Simulation summary

HSE06 on r2SCAN geometries predicts that an In atom (bonded to 5 O at 1.99 to 2.41 Å) in InGaZnO$_{4}$ (amorphous, low density, 4.75 g/cm³) (quenched, defect-free, sample ID 2) (remark: such values missed their lab check, which had only other elements; a learned potential made the glass) has a quadrupole coupling constant C_Q of ¹¹⁵In of -347 MHz.